Calculated properties

YLiSTe (space group R-3m) by PET-OMAD-S (machine-learned potential) => elastic constant C44 25.41 GPa, Poisson's ratio (Hill average) 0.322, longitudinal speed of sound in a polycrystal 4.092 km/s, transverse speed of sound in a polycrystal 2.095 km/s, elastic Debye temperature 241.6 K
Ba₂Al₃Ag (space group R-3m) by SevenNet-l3i5 (machine-learned potential) => elastic constant C44 15.26 GPa, Poisson's ratio (Hill average) 0.330, longitudinal speed of sound in a polycrystal 3.630 km/s, transverse speed of sound in a polycrystal 1.831 km/s, elastic Debye temperature 204.0 K
Lu₂SiSe (space group R-3m) by PET-OMAD-S (machine-learned potential) => elastic constant C44 55.23 GPa, Poisson's ratio (Hill average) 0.358, longitudinal speed of sound in a polycrystal 3.103 km/s, transverse speed of sound in a polycrystal 1.458 km/s, elastic Debye temperature 173.7 K
CrNi₄ (space group I4/m) by MACE-MPA-0 (machine-learned potential) => elastic constant C44 138.9 GPa, Poisson's ratio (Hill average) 0.290, longitudinal speed of sound in a polycrystal 6.269 km/s, transverse speed of sound in a polycrystal 3.410 km/s, elastic Debye temperature 508.0 K
In₃As₂ (space group R-3m) by PET-OMat-S (machine-learned potential) => elastic constant C44 5.24 GPa, Poisson's ratio (Hill average) 0.399, longitudinal speed of sound in a polycrystal 2.938 km/s, transverse speed of sound in a polycrystal 1.206 km/s, elastic Debye temperature 138.2 K
PdAg2I6 (space group P-31m) by PBEsol => elastic constant C44 4.72 GPa, Poisson's ratio (Hill average) 0.432, longitudinal speed of sound in a polycrystal 2.864 km/s, transverse speed of sound in a polycrystal 0.991 km/s, elastic Debye temperature 107.7 K
CaYB₂O₆ (space group R-3) by MACE-MPA-0 (machine-learned potential) => elastic constant C44 31.83 GPa, Poisson's ratio (Hill average) 0.341, longitudinal speed of sound in a polycrystal 6.406 km/s, transverse speed of sound in a polycrystal 3.149 km/s, elastic Debye temperature 448.9 K
ordered Ga₀.₄Al₀.₆P₀.₄Sb₀.₆ (space group R3m) by PET-OMAD-S (machine-learned potential) => elastic constant C44 26.53 GPa, Poisson's ratio (Hill average) 0.284, Vickers hardness (empirical estimate) 4.564 GPa, longitudinal speed of sound in a polycrystal 4.841 km/s, transverse speed of sound in a polycrystal 2.657 km/s, elastic Debye temperature 301.1 K
Hf₄SnPbAs₆ (space group I-42m) by PET-OMat-S (machine-learned potential) => elastic constant C44 35.82 GPa, Poisson's ratio (Hill average) 0.287, longitudinal speed of sound in a polycrystal 4.117 km/s, transverse speed of sound in a polycrystal 2.248 km/s, elastic Debye temperature 271.5 K
V₂PdAsS₄ (space group P-3m1) by PET-MAD-S 1.6 (machine-learned potential) => elastic constant C44 14.52 GPa, Poisson's ratio (Hill average) 0.326, longitudinal speed of sound in a polycrystal 5.460 km/s, transverse speed of sound in a polycrystal 2.774 km/s, elastic Debye temperature 362.6 K
Rh₃Mg₂In (space group P4/mmm) by PET-OMat-S (machine-learned potential) => elastic constant C44 74.23 GPa, Poisson's ratio (Hill average) 0.279, longitudinal speed of sound in a polycrystal 5.011 km/s, transverse speed of sound in a polycrystal 2.776 km/s, elastic Debye temperature 366.8 K
MgZrIrGa (space group F-43m) by LDA => elastic constant C44 103.8 GPa, Poisson's ratio (Hill average) 0.348
TaMoRu₃Co₃ (space group P4mm) by SevenNet-0 (machine-learned potential) => elastic constant C44 76.06 GPa, Poisson's ratio (Hill average) 0.406, longitudinal speed of sound in a polycrystal 5.116 km/s, transverse speed of sound in a polycrystal 2.033 km/s, elastic Debye temperature 289.4 K
SrAu2Te2 (space group P-3m1) by rev-vdW-DF2 => elastic constant C44 8.13 GPa, Poisson's ratio (Hill average) 0.327
Ag2CuSiS4 (space group I-4) by SevenNet-l3i5 (machine-learned potential) => elastic constant C44 17.65 GPa, Poisson's ratio (Hill average) 0.405, longitudinal speed of sound in a polycrystal 4.382 km/s, transverse speed of sound in a polycrystal 1.753 km/s, elastic Debye temperature 215.9 K
Nb₃C₂P (space group P6₃/mmc) by PET-MAD-S 1.6 (machine-learned potential) => elastic constant C44 168.3 GPa, Poisson's ratio (Hill average) 0.254, longitudinal speed of sound in a polycrystal 7.407 km/s, transverse speed of sound in a polycrystal 4.256 km/s, elastic Debye temperature 600.1 K
Fe₂Zn₃ (space group P-3m1) by PBEsol => elastic constant C44 25.32 GPa, largest spin moment on one atom 2.034 μB
TiCo₃Zn₂ (space group P4/mmm) by PET-OMat-S (machine-learned potential) => elastic constant C44 94.24 GPa, Poisson's ratio (Hill average) 0.306, longitudinal speed of sound in a polycrystal 5.598 km/s, transverse speed of sound in a polycrystal 2.962 km/s, elastic Debye temperature 427.7 K
ordered ZnSe₀.₄Te₀.₆ (space group R3m) by Stillinger-Weber (force field) => elastic constant C44 22.98 GPa, Poisson's ratio (Hill average) 0.323, longitudinal speed of sound in a polycrystal 4.406 km/s, transverse speed of sound in a polycrystal 2.254 km/s, elastic Debye temperature 253.5 K
In3Ga2As2Sb3 (space group R3m) by PBEsol => elastic constant C44 23.02 GPa, Poisson's ratio (Hill average) 0.284, Vickers hardness (empirical estimate) 3.846 GPa, longitudinal speed of sound in a polycrystal 3.883 km/s, transverse speed of sound in a polycrystal 2.132 km/s, elastic Debye temperature 228.7 K
Mg₃Zn₃S₅Se (space group P3m1) by PET-OMAD-S (machine-learned potential) => elastic constant C44 16.91 GPa, Poisson's ratio (Hill average) 0.342, longitudinal speed of sound in a polycrystal 5.283 km/s, transverse speed of sound in a polycrystal 2.586 km/s, elastic Debye temperature 311.6 K
MgHfPd₂ (space group Fm-3m) by PBEsol => elastic constant C44 60.67 GPa, Poisson's ratio (Hill average) 0.360, longitudinal speed of sound in a polycrystal 4.420 km/s, transverse speed of sound in a polycrystal 2.067 km/s, elastic Debye temperature 271.4 K
Sr₂AgP (space group R-3m) by MACE-MPA-0 (machine-learned potential) => elastic constant C44 12.30 GPa, Poisson's ratio (Hill average) 0.309, longitudinal speed of sound in a polycrystal 3.470 km/s, transverse speed of sound in a polycrystal 1.823 km/s, elastic Debye temperature 189.1 K
ScNb₂Mg (space group P4/mmm) by PET-OMat-S (machine-learned potential) => elastic constant C44 54.90 GPa, Poisson's ratio (Hill average) 0.387
BeHgGeS₄ (space group I-4) by SevenNet-0 (machine-learned potential) => elastic constant C44 27.20 GPa, Poisson's ratio (Hill average) 0.295, longitudinal speed of sound in a polycrystal 3.870 km/s, transverse speed of sound in a polycrystal 2.086 km/s, elastic Debye temperature 248.8 K
Ti₆PtAl₂ (space group P-62m) by PET-OMAD-S (machine-learned potential) => elastic constant C44 66.73 GPa, Poisson's ratio (Hill average) 0.281, longitudinal speed of sound in a polycrystal 5.649 km/s, transverse speed of sound in a polycrystal 3.119 km/s, elastic Debye temperature 407.0 K
ordered In₀.₂₅Al₀.₇₅Bi (space group P3m1) by SevenNet-l3i5 (machine-learned potential) => elastic constant C44 8.28 GPa, Poisson's ratio (Hill average) 0.381, longitudinal speed of sound in a polycrystal 2.812 km/s, transverse speed of sound in a polycrystal 1.234 km/s, elastic Debye temperature 126.6 K
KRb₂YI₆ (space group R-3) by PET-OMat-S (machine-learned potential) => elastic constant C44 3.93 GPa, highest zone-centre vibration of the computed cell 148.6 cm⁻¹, energy of mixing from Rb3YI6 and K3YI6 in the R-3 structure -1.809 meV/atom, Poisson's ratio (Hill average) 0.325, longitudinal speed of sound in a polycrystal 1.956 km/s, transverse speed of sound in a polycrystal 0.995 km/s
NaBi₂TaO₆ (space group R3) by SevenNet-l3i5 (machine-learned potential) => elastic constant C44 26.61 GPa, Poisson's ratio (Hill average) 0.315, longitudinal speed of sound in a polycrystal 3.494 km/s, transverse speed of sound in a polycrystal 1.815 km/s, elastic Debye temperature 245.2 K
Sc₃Pt₂ (space group P-3m1) by PET-MAD-S 1.6 (machine-learned potential) => elastic constant C44 51.38 GPa, Poisson's ratio (Hill average) 0.332, longitudinal speed of sound in a polycrystal 4.356 km/s, transverse speed of sound in a polycrystal 2.187 km/s, elastic Debye temperature 267.7 K
Fr₂PbCl₄ (space group I4/mmm) by PET-MAD-S 1.6 (machine-learned potential) => elastic constant C44 7.19 GPa, Poisson's ratio (Hill average) 0.279, longitudinal speed of sound in a polycrystal 2.652 km/s, transverse speed of sound in a polycrystal 1.468 km/s, elastic Debye temperature 142.8 K
CdGaAsSe (space group R3m) by PET-OMat-S+D3(BJ) (machine-learned potential) => elastic constant C44 21.97 GPa, Poisson's ratio (Hill average) 0.307, longitudinal speed of sound in a polycrystal 4.043 km/s, transverse speed of sound in a polycrystal 2.133 km/s, elastic Debye temperature 241.0 K